Simulation summary

[LAK on r2SCAN geometries] amorphous Ga-Zn oxide (Ga:Zn = 2:1), Zn atom (with a share of the trapped electrons; neighbours O at 1.96 and 2.08 Å; nearest metal Zn at 2.31 Å; 3.88 Å from the defect) at interstitial H (charge -1; as a hydroxyl; nearest metals Ga at 2.5 Å, Zn at 2.5 Å, Zn at 2.5 Å, Zn at 2.6 Å and Ga at 2.7 Å) (remark: such values missed their lab check; a learned potential made the glass; metals trap two of the electrons; includes a lasting rearrangement of the glass; the sign means little, as η is near 1): zinc-67 quadrupolar coupling C_Q = 35.0 MHz, EFG tensor asymmetry = 0.86
[r2SCAN] amorphous In-Ga-Zn-O (In:Ga:Zn = 5:1:3), Zn atom (bonded to 4 O; 2.74 Å from the defect) at interstitial H (charge -1; as a hydroxyl; nearest metals Zn at 2.3 Å, Zn at 2.4 Å, In at 2.5 Å, Zn at 2.7 Å and Ga at 2.8 Å) (remark: such values missed their lab check; a learned potential made the glass; the structure isn't a minimum in HSE06; it may ionize in a larger cell; metals trap two of the electrons, and in HSE06 such forms are almost never as stable as charge +1; includes a lasting rearrangement of the glass): zinc-67 quadrupolar coupling C_Q = -22.0 MHz, EFG tensor asymmetry = 0.45
[r2SCAN] amorphous In-Ga-Zn-O (In:Ga:Zn = 2:1:2), Zn atom (bonded to 4 O; 2.69 Å from the defect) at interstitial H (charge -1; as a hydroxyl; nearest metals Zn at 2.4 Å, In at 2.5 Å, Zn at 2.7 Å, In at 2.9 Å and In at 3.0 Å) (remark: such values missed their lab check; a learned potential made the glass; it may ionize in a larger cell; metals trap two of the electrons, and in HSE06 such forms are almost never as stable as charge +1): zinc-67 quadrupolar coupling C_Q = -19.9 MHz, EFG tensor asymmetry = 0.34
[r2SCAN] amorphous In-Ga-Zn-O (In:Ga:Zn = 3:1:2), Zn atom (bonded to 5 O; 3.65 Å from the defect) at an O vacancy with one H 2.8 Å away (charge -1; as H on metal; the missing O was bonded to 2 In, 1 Ga and 1 Zn; the metals nearest to the vacant site are In at 1.5 Å, In at 2.1 Å, Zn at 2.2 Å, Ga at 2.2 Å and Ga at 3.4 Å) (remark: such values missed their lab check; a learned potential made the glass; metals trap two of the electrons, and in HSE06 such forms are almost never as stable as charge +1): zinc-67 quadrupolar coupling C_Q = -26.3 MHz, EFG tensor asymmetry = 0.56
[LAK on r2SCAN geometries] amorphous In-Ga-Zn-O (In:Ga:Zn = 2:1:3), Zn atom (bonded to 5 O; to 4 O without the defect; 2.41 Å from the defect) at interstitial H (charge +1; as a hydroxyl; nearest metals Ga at 2.2 Å, Zn at 2.4 Å, Zn at 2.6 Å, Ga at 2.9 Å and In at 2.9 Å) (remark: such values missed their lab check; a learned potential made the glass): zinc-67 quadrupolar coupling C_Q = -28.7 MHz
[r2SCAN with semicore states] amorphous ternary oxide containing indium and zinc in a mole ratio of 5 to 1, Zn atom (bonded to 5 O at 2.01 to 2.19 Å), defect-free, quenched sample 5 (remark: such values missed their lab check; a learned potential made the glass): zinc-67 quadrupolar coupling C_Q = -9.6 MHz
[HSE06 on r2SCAN geometries] amorphous ternary oxide containing gallium and zinc in a mole ratio of 1 to 2, Zn atom (bonded to 4 O; to 3 O without the defect; 3.16 Å from the defect) at interstitial H (charge +1; as a hydroxyl; nearest metals Zn at 2.4 Å, Zn at 2.5 Å, Zn at 2.6 Å, Zn at 3.2 Å and Zn at 3.2 Å) (remark: such values missed their lab check; a learned potential made the glass): zinc-67 quadrupolar coupling C_Q = 31.8 MHz
[LAK on r2SCAN geometries] amorphous ternary oxide containing indium and zinc in a mole ratio of 1 to 3, Zn atom (bonded to 4 O; 2.57 Å from the defect) at interstitial H (charge +1; as a hydroxyl; nearest metals Zn at 2.4 Å, Zn at 2.4 Å, Zn at 2.6 Å, In at 2.6 Å and In at 2.9 Å) (remark: such values missed their lab check; a learned potential made the glass): zinc-67 quadrupolar coupling C_Q = 23.2 MHz
[HSE06 on r2SCAN geometries] amorphous In-Ga-Zn oxide (In:Ga:Zn = 1:1:4), Zn atom (bonded to 5 O; to 4 O without the defect; 2.73 Å from the defect) at interstitial H (charge -1; as a hydroxyl; nearest metals Zn at 2.5 Å, Zn at 2.5 Å, In at 2.7 Å, Zn at 2.7 Å and Zn at 2.8 Å) (remark: such values missed their lab check; a learned potential made the glass; metals trap two of the electrons, and in HSE06 such forms are almost never as stable as charge +1; includes a lasting rearrangement of the glass): zinc-67 quadrupolar coupling C_Q = 18.1 MHz
[r2SCAN with semicore states] amorphous ternary oxide containing gallium and zinc in a mole ratio of 1 to 5, Zn atom (bonded to 4 O at 1.86 to 2.22 Å), defect-free, quenched sample 5 (remark: such values missed their lab check; a learned potential made the glass): zinc-67 quadrupolar coupling C_Q = -41.8 MHz
[LAK on r2SCAN geometries] amorphous ternary oxide containing indium and zinc in a mole ratio of 1 to 1, Zn atom (bonded to 4 O at 1.92 to 2.10 Å), defect-free, quenched sample 5 (remark: such values missed their lab check; a learned potential made the glass): zinc-67 quadrupolar coupling C_Q = 19.0 MHz
[LAK on r2SCAN geometries] a-InGaZnO4 (cooling rate 3 K/ps), Zn atom (bonded to 5 O at 1.96 to 2.25 Å), defect-free, quenched sample 6 (remark: such values missed their lab check; a learned potential made the glass): zinc-67 quadrupolar coupling C_Q = 11.6 MHz
[LAK on r2SCAN geometries] amorphous ternary oxide containing indium and zinc in a mole ratio of 1 to 2, Zn atom (bonded to 4 O at 1.89 to 2.08 Å), defect-free, quenched sample 7 (remark: such values missed their lab check; a learned potential made the glass): zinc-67 quadrupolar coupling C_Q = -26.0 MHz
[r2SCAN] amorphous In-Ga-Zn-O (In:Ga:Zn = 4:1:1), Zn atom (bonded to 5 O; 3.50 Å from the defect) at an O vacancy holding one H (charge -1; as H on metal; the missing O was bonded to 3 In; nearest metals In at 1.4 Å, In at 2.2 Å, In at 2.6 Å, In at 3.6 Å and Ga at 3.8 Å) (remark: such values missed their lab check; a learned potential made the glass; metals trap two of the electrons, and in HSE06 such forms are almost never as stable as charge +1; includes a lasting rearrangement of the glass): zinc-67 quadrupolar coupling C_Q = 14.6 MHz, EFG tensor asymmetry = 0.38
[HSE06 on r2SCAN geometries] amorphous In-Ga-Zn-O (In:Ga:Zn = 3:2:1), Zn atom (bonded to 4 O and 1 H; to 5 O without the defect; 2.24 Å from the defect) at an O vacancy with one H 2.0 Å away (charge -1; as H on metal; the missing O was bonded to 3 In and 1 Ga; the metals nearest to the vacant site are Ga at 1.8 Å, In at 1.8 Å, In at 2.2 Å, In at 2.4 Å and Ga at 3.8 Å) (remark: such values missed their lab check; a learned potential made the glass; it may ionize in a larger cell; metals trap two of the electrons, and in HSE06 such forms are almost never as stable as charge +1): zinc-67 quadrupolar coupling C_Q = -25.8 MHz
[LAK on r2SCAN geometries] amorphous In-Ga-Zn-O (In:Ga:Zn = 5:1:6), Zn atom (bonded to 4 O; 2.53 Å from the defect) at interstitial H (charge +1; as a hydroxyl; nearest metals In at 2.4 Å, Zn at 2.5 Å, In at 2.6 Å, In at 2.7 Å and In at 3.0 Å) (remark: such values missed their lab check; a learned potential made the glass): zinc-67 quadrupolar coupling C_Q = 16.6 MHz
[r2SCAN] amorphous In-Zn oxide (In:Zn = 2:1), Zn atom (bonded to 4 O; 3.63 Å from the defect) at interstitial H (charge -1; as H on metal; nearest metals In at 1.8 Å, In at 1.9 Å, Zn at 2.9 Å, In at 3.0 Å and In at 3.2 Å) (remark: such values missed their lab check; a learned potential made the glass; usually not the lowest form at this charge): zinc-67 quadrupolar coupling C_Q = 19.6 MHz, EFG tensor asymmetry = 0.46
[LAK on r2SCAN geometries] amorphous In-Ga-Zn oxide (In:Ga:Zn = 2:3:1), Zn atom (bonded to 4 O; 3.42 Å from the defect) at an O vacancy with one H 2.5 Å away (charge -1; as H on metal; the missing O was bonded to 2 Ga and 1 Zn; the metals nearest to the vacant site are Ga at 1.4 Å, Zn at 1.6 Å, Ga at 2.9 Å, Ga at 3.4 Å and Zn at 3.4 Å) (remark: such values missed their lab check; a learned potential made the glass; metals trap two of the electrons, and in HSE06 such forms are almost never as stable as charge +1): zinc-67 quadrupolar coupling C_Q = 17.2 MHz
[HSE06 on r2SCAN geometries] amorphous In-Zn oxide (In:Zn = 1:5), Zn atom (bonded to 4 O; 3.73 Å from the defect) at interstitial H (charge -1; as H on metal; nearest metals Zn at 1.6 Å, Zn at 1.8 Å, Zn at 2.2 Å, Zn at 3.3 Å and Zn at 3.3 Å) (remark: such values missed their lab check; a learned potential made the glass; usually not the lowest form at this charge; includes a lasting rearrangement of the glass; the sign means little, as η is near 1): zinc-67 quadrupolar coupling C_Q = -18.8 MHz
[LAK on r2SCAN geometries] amorphous In-Ga-Zn-O (In:Ga:Zn = 1:3:2), Zn atom (bonded to 4 O; 2.14 Å from the defect) at an O vacancy (charge +2; the missing O was bonded to 1 In, 1 Ga and 2 Zn; nearest metals Ga at 2.0 Å, Zn at 2.1 Å, Zn at 2.5 Å, In at 2.7 Å and Ga at 3.5 Å) (remark: such values missed their lab check; a learned potential made the glass; includes a lasting rearrangement of the glass): zinc-67 quadrupolar coupling C_Q = 30.2 MHz
[LAK on r2SCAN geometries] amorphous In-Ga-Zn-O (In:Ga:Zn = 1:2:1), Zn atom (bonded to 3 O; to 4 O without the defect; 2.65 Å from the defect) at an O vacancy (charge +2; the missing O was bonded to 1 In, 1 Ga and 2 Zn; nearest metals Ga at 2.5 Å, In at 2.6 Å, Zn at 2.6 Å, Zn at 3.4 Å and Ga at 3.5 Å) (remark: such values missed their lab check; a learned potential made the glass): zinc-67 quadrupolar coupling C_Q = 52.3 MHz
[r2SCAN] amorphous ternary oxide containing gallium and zinc in a mole ratio of 5 to 1, Zn atom (bonded to 3 O; to 4 O without the defect; 2.64 Å from the defect) at an O vacancy holding one H (charge +1; as H on metal; the missing O was bonded to 2 Ga and 1 Zn; nearest metals Ga at 2.0 Å, Ga at 2.0 Å, Zn at 2.6 Å, Ga at 3.1 Å and Ga at 3.3 Å) (remark: such values missed their lab check; a learned potential made the glass): zinc-67 quadrupolar coupling C_Q = 42.6 MHz, EFG tensor asymmetry = 0.78
[HSE06 on r2SCAN geometries] amorphous ternary oxide containing gallium and zinc in a mole ratio of 1 to 1, Zn atom (bonded to 4 O; 3.92 Å from the defect) at an O vacancy (charge +2; the missing O was bonded to 1 Ga and 3 Zn; nearest metals Ga at 2.1 Å, Zn at 2.2 Å, Zn at 2.3 Å, Zn at 2.4 Å and Zn at 3.7 Å) (remark: such values missed their lab check; a learned potential made the glass): zinc-67 quadrupolar coupling C_Q = -10.6 MHz
[r2SCAN with semicore states] amorphous In-Ga-Zn-O (In:Ga:Zn = 1:1:2), Zn atom (bonded to 4 O at 1.89 to 2.00 Å), defect-free, quenched sample 8 (remark: such values missed their lab check; a learned potential made the glass): zinc-67 quadrupolar coupling C_Q = -19.1 MHz